- an isolated pair of neutral Ta and Ir atoms, lowest electronic state found, relative to the separate atoms: scalar-relativistic r2SCAN (remark: not checked against measurements) interaction energy at a separation of 1 Å 276.4 eV
- bare Rh(111), W atom (bonded to 6 F, and to Rh of the surface) of intact adsorbed WF6, coverage 1.01 per nm²: RPBE ΔSCF on r2SCAN+rVV10 geometries (remark: not checked against measurements; less sure for a transition metal in a compound) ΔEB(W 4f7/2) relative to W bound to 6 F in WF6(g), with the adsorbate-free work function φ added to the Fermi-referenced EB -6.07 eV
- aqueous cleavage of the Si-O bond of Si(OH)3-OSO2OH (a cluster model of SiO2 in sulfuric acid) by H3PO4, 3 further explicit waters, etchant at 1 mol/L, an alternative to the lowest path found, associative path: LC-ωPBE-D3(BJ)/SMD//B3LYP-D4 (remark: this method missed its lab check) free energy of activation ΔG_act (25 °C, max. rise from reactants or any prior minimum) 39.5 kJ mol⁻¹
- Si2Cl6 adsorbed on Ru(0001)-(2×2)-O with 0.25 ML O in hcp hollows, coverage 0.99 per nm², reacted: split into Si2Cl4 (on O and Ru) and 2 × Cl (on Ru), 2 Si-Cl bonds opened: r2SCAN+rVV10 (remark: not checked against measurements; other products may be lower) reactive adsorption energy relative to the gas-phase molecule (negative = exothermic) -4.05 eV
- Ti vacancy in a stack of monoclinic HfO2(010) between TiN(001) electrodes, 4.2 Å inside the electrode from interface 1, at a site bonded to 6 N, 9.4×10¹³ per cm²: LAK (remark: one site in one model; not checked against measurements) formation energy at the electrode's Fermi level (against hcp Ti) 2.65 eV
- gas-phase dissociative ionization e⁻ + SeCl(OiPr) → SeCl⁺ + OiPr + 2 e⁻: r2SCAN-D4//ωB97X-D3(BJ) (remark: not checked against measurements) thermochemical threshold at 0 K 11.52 eV
- Hf0.5Zr0.5O2:Ta,N (antipolar Pbca, Ta = 6.25% of cations, N = 3.12% of anions), stress-free, one quasi-random Hf15Zr15Ta2O62N2 cell: HSE06 on r2SCAN+rVV10 geometries (remark: not checked against measurements) ΔE_HOMO relative to the polar Pca2_1 phase, aligned at the anions -0.12 eV, CBM position referenced to the CBM of the polar Pca21 phase, using anion alignment -0.17 eV
- GeSi3 (space group P-4m2, #115), Au_Ge center, an ordered alloy: r2SCAN with HSE06 band edges (remark: spin-orbit coupling matters here, and is left out; less sure for a partly filled d or f shell; this method missed its lab check) (+/0) CTL above the VBM 0.32 eV, donor ionization energy (+/0) 0.60 eV, acceptor ionization energy (0/-) 0.62 eV, (0/-) CTL below the CBM 0.31 eV
- Hf-doped rutile TiO2 (1 Hf replacing Ti in 8 formula units), (110) film clamped to the lattice of MoO2, space group Cm, the ideal rutile cell's axes a ≤ b: PBEsol (remark: not checked against measurements; for one orientation of the dopants; undoped rutile TiO2 comes out much too soft; includes local shifts around the defects) mean polar off-centring of titanium along the a axis 0.032 angstrom, mean Ti polar displacement ⟨ub⟩ 0.032 angstrom, mean polar off-centring of titanium along the c axis 0.001 angstrom
- amorphous oxide of In and Zn in the atomic ratio 1:1, O atom (bonded to 2 In and 2 Zn; 3.15 Å from the defect) at an O vacancy holding two H (charge +2; as one H on metal and a hydroxyl; the missing O was bonded to 4 In; nearest metals In at 2.0 Å, In at 2.1 Å, In at 2.4 Å, In at 2.6 Å and In at 3.5 Å): HSE06 on r2SCAN geometries (remark: such values missed their lab check; a learned potential made the glass; the sign means little, as η is near 1) nuclear quadrupole coupling constant C_Q of ¹⁷O -1.62 MHz
- an isolated pair of neutral P and Zr atoms, lowest electronic state found, relative to the separate atoms: scalar-relativistic ωB97M-V (remark: not checked against measurements) interaction energy at a separation of 0.5 Å 1164.3 eV, interaction energy at a separation of 0.6 Å 658.5 eV, interaction energy at a separation of 0.7 Å 406.9 eV, interaction energy at a separation of 0.8 Å 265.8 eV, interaction energy at a separation of 0.9 Å 174.6 eV, interaction energy at a separation of 1 Å 113.5 eV
- amorphous-phase InGaZnO4, Ga atom (bonded to 4 O; 3.16 Å from the defect) at an O vacancy holding one H (charge +1; as H on metal; the missing O was bonded to 3 In and 1 Ga; nearest metals In at 1.9 Å, In at 2.1 Å, Ga at 2.4 Å, In at 2.4 Å and Ga at 3.3 Å): HSE06 on r2SCAN geometries (remark: such values missed their lab check; a learned potential made the glass; includes a lasting rearrangement of the glass; the sign means little, as η is near 1) ⁷¹Ga quadrupole coupling constant (C_Q) 23.0 MHz